Simulation summary

AM05 gives Bi3Pb in Cm a density of states within about 0.2 eV of the Fermi level of 0.629 states/eV per atom.

GGA-PBEsol gives ordered Hf0.25Zr0.75O2 in Amm2 (+1.5% uniaxial strain along [100], other dimensions held) a mean distance to the nearest neighbour of 2.075 Å, a shortest distance from Hf to its first shell of neighbours of 2.063 Å and a longest distance from Hf to its first shell of neighbours of 2.073 Å.

GGA-PBE gives La4Ni3O8 in I4/mmm a spin polarisation near the Fermi level of -33.56 % and a largest spin moment on one atom of 0.533 μB.

GGA-PBE predicts that MgZnW2O8 in P2 (+3% biaxial strain in the (001) plane) has a mean electron mass of 1.45 m_e.

GGA-PBE predicts that WTa3 in P4/mmm has a density of states within about 0.2 eV of the Fermi level of 1.071 states/eV per atom, a shear modulus (Hill average) of 74.66 GPa, a Young's modulus (Hill average) of 201.1 GPa, an elastic constant C11 of 316.6 GPa, an elastic constant C12 of 168.6 GPa and an elastic constant C13 of 172.7 GPa.

MACE-MPA-0 (machine-learned potential) gives SnZn2S3 in P3m1 an elastic constant C11 of 68.09 GPa, an elastic constant C12 of 44.95 GPa, an elastic constant C13 of 23.52 GPa, an elastic constant C33 of 100.9 GPa and an elastic constant C44 of -43.95 GPa.

GGA-PBE gives Ba3HfTi2O9 in Pmm2 (+1.6% uniaxial strain along [010], other dimensions held) (remark: doubtful) a hole mass (harmonic mean over directions) of 1.335 m_e.

GGA-PBEsol gives PtPdGeSi in Cc a volume of 15 Å³/atom.

PET-OMat-S (machine-learned potential) gives MnCoAlSi in F-43m (+1.5% uniaxial strain along [111], other dimensions held) an energy relative to the unstrained cell of 2.490 meV/atom and a uniaxial stress, positive in tension of 4.588 GPa.

DFT-LDA gives TiVO4 in I-4m2 (-3% biaxial strain in the (110) plane) a theoretical band gap of 0.0 eV.

HSEsol predicts that Y2O3 in P42/mcm has a theoretical band gap of 1.8 eV. Experiment gives Y2O3 (Ia-3) a band gap of 5.6 eV (approximate value).

PBE+D3(BJ) gives ordered In0.75Ga0.25S in P3m1 (on the lattice of In3GaSe4) a theoretical band gap of 0.5 eV.

rev-vdW-DF2 gives SiC in P63/mmc (on the lattice of GeC) a mean distance to the nearest neighbour of 1.867 Å and a mean distance from the Si site to its 3 nearest neighbours of 1.867 Å.

r²SCAN gives HfCoPtSi2 in Cmme a net moment of 0.2 μB/atom.

PBE+U gives Mn2TeO4 in P21/c a volume of 15 Å³/atom.

MACE-MPA-0 (machine-learned potential) gives La2FeAlO6 in P4/mmm an elastic constant C44 of 107.1 GPa, a Poisson's ratio (Hill average) of 0.258, a longitudinal speed of sound in a polycrystal of 6.970 km/s, a transverse speed of sound in a polycrystal of 3.983 km/s and an elastic Debye temperature of 581.0 K.

GGA-PBE gives OsAs2 in Pnnm (on the lattice of FeAs2) an elastic Debye temperature of 465.6 K.

PBE+D3(BJ) gives WS3 in P4/nmm (at 4.5 GPa) a lattice constant a of 6.254 Å, a lattice constant c of 5.105 Å, a density of 4.658 g/cm³, a mean distance to the nearest neighbour of 2.199 Å, a shortest distance from W to its first shell of neighbours of 2.116 Å and a longest distance from W to its first shell of neighbours of 2.282 Å.

GGA-PBE gives RhCo4Ag in P-6 (+4.5% biaxial strain in the (10-10) plane) a density of states within about 0.2 eV of the Fermi level of 0.988 states/eV per atom, a spin polarisation near the Fermi level of -70.71 %, a largest spin moment on one atom of 1.854 μB, an energy relative to the unstrained cell of 44.57 meV/atom and a mean in-plane stress, positive in tension of 11.88 GPa.

PET-OMAD-S (machine-learned potential) gives In2Ga2As3Sb in Cm (-4.5% biaxial strain in the (001) plane) a volume of 25 Å³/atom.

r²SCAN gives Sc5In2N7 in C2/m a mean electron mass of 0.42 m_e.

GGA-PBEsol gives Y2ScInN4 in Cm (-1% biaxial strain in the (001) plane) a lowest optical phonon at the zone centre (negative if imaginary) of 114.7 cm⁻¹, a mean electronic relative permittivity of 9.497 and a long-wavelength refractive index (mean over directions) of 3.082.

SevenNet-l3i5 (machine-learned potential) predicts that Sb2V2P3Cl3 in Pmm2 has an energy of formation of -0.3 eV/atom.

GGA-PBE gives Ge3N4 in I-43d a lowest optical phonon at the zone centre (negative if imaginary) of 143.3 cm⁻¹.

GGA-PBEsol gives In2AlAs2Sb in Imm2 (-2% uniaxial strain along [001]) a lattice constant a of 4.336 Å, a lattice constant b of 4.364 Å, a lattice constant c of 17.93 Å, a density of 5.172 g/cm³, a mean distance to the nearest neighbour of 2.596 Å and a shortest distance from Sb to its first shell of neighbours of 2.645 Å.

GGA-PBEsol predicts that Ir4Pd4GeSi7 in Pm (+4.5% shear strain between [010] and [001]) has a density of states within about 0.4 eV of the Fermi level of 0.242 states/eV per atom.

SevenNet-l3i5 (machine-learned potential) gives VPd3 in Pm-3m (remark: not the ground state; without LO-TO splitting) a top optical phonon of 228 cm-1.

GGA-PBEsol gives Mn in P4132 a lattice constant a of 5.942 Å, a density of 8.695 g/cm³, a mean distance to the nearest neighbour of 2.327 Å and a shortest distance from Mn to another atom of 2.267 Å. When Mn (phase not stated) is measured, the density is 7.3 g/cm³ (one of several solid forms).

GGA-PBEsol predicts that TiTaGe2Si2 in C2 has an energy of formation of -0.5 eV/atom.

GGA-PBEsol gives LiCdAuSn in F-43m a density of states within about 0.2 eV of the Fermi level of 0.251 states/eV per atom.

GGA-PBEsol gives CsCu2Br3 in Cmcm (on the lattice of CsCu2I3) a mean distance to the nearest neighbour of 2.667 Å and a mean distance from the Br site to its first shell of neighbours of 2.480 Å.

r²SCAN predicts that Pd3Cd4 in C2/m has a density of states at the Fermi level of 0.336 states/eV per atom.